Calculated properties

Formula; Space group; System; Theory; Remark; Result; measured
AlN (aluminium nitride); Fm-3m; -; DFT (r2SCAN); -; highest zone-centre vibration of the computed cell 740.6 cm⁻¹; -
AsGa₃PSb; P3m1; (11-20) surface plane, d_slab = 4.1 Å; DFT (PBE); -; electron affinity 3.8 eV; -
Cd3Hg3SeS2Te3; Cm; -; DFT (PBEsol); doubtful; "shear modulus (Hill average) 12.81 GPa; Young's modulus (Hill average) 35.21 GPa; Poisson's ratio (Hill average) 0.375; longitudinal speed of sound in a polycrystal 3.083 km/s; transverse speed of sound in a polycrystal 1.380 km/s; elastic Debye temperature 148.9 K"; -
chalcopyrite zinc germanium diphosphide; -; -; DFT (LDA); -; formation energy -0.2 eV per atom; formation enthalpy -96.7 kJ/mol
N₂NbTi; P3m1; (11-20) surface plane, d_slab = 8.0 Å; DFT (PBEsol); doubtful: it includes the strain energy of another functional's geometry; surface energy 1.6 J/m²; -
Ge₃Si; P3m1; (11-20) surface plane, film thickness: 7.9 Å, termination: H; DFT (PBEsol); -; calculated band gap 1.4 eV; -
MnS (manganous sulfide); Fm-3m; (001) surface plane, d_slab = 7.4 Å; LDA (VWN); "not the ground state; doubtful: it includes the strain energy of another functional's geometry"; surface energy 0.8 J/m²; -
Al₂P₃Sc; P-6m2; (11-20) surface plane, d_slab = 7.3 Å; DFT (PBE); -; "mean distance to the nearest neighbour 2.431 Å; distance between the film's outermost nuclei 6.537 Å; shortest distance between two atoms 2.383 Å"; -
Mo₃N₄Nb; P-6m2; neutral nitrogen vacancy (next to 6 Mo), 32-atom cell, μ_i = μ_i(pure element); DFT (PBEsol); -; formation energy 1.8 eV; -
CGe₂O₂; I-4m2; nanosheet, 4-layer stack; hybrid DFT (HSE06); -; calculated smallest direct gap 2.837 eV; -
AuBi₂; Fm-3m; -; r²SCAN+D4; -; calculated band gap 0.0 eV; -
NbP₂Ta; Pmm2; (010) surface plane, d_slab = 14.9 Å; DFT (r2SCAN); -; surface energy 2.8 J/m²; -
Ge₄H; -; nanosheet, chlorine replacing the outermost hydrogen; optB88-vdW; -; work function 6.1 eV; -
HfO₂ (hafnium(IV) oxide); -; film, in (001) orientation,, thickness ≈ 10 Å, S substituted for the outermost O; DFT (r2SCAN); -; ionization potential 7.2 eV; -
GeSiSn₂; R-3m; -; DFT (PBEsol); -; formation energy 0.1 eV per atom; -
Co₃Ru₂Si₅; P4/mmm; (110) surface plane, d_slab = 6.1 Å; DFT (r2SCAN); doubtful: it includes the strain energy of another functional's geometry; surface energy 1.2 J/m²; -